When KNa₂Sb (Fm3̄m) (at 1.5 gigapascals) is calculated with GW (G0W0@PBE), the calculated band gap is 1.95 eV. In experiments on KNa2Sb (Fm-3m) at ambient pressure, the band gap is 1.0 eV.